First-principles data

Ca2GeSiN4 (I-4) by PBEsol => volume per atom 12.4 Å^3/atom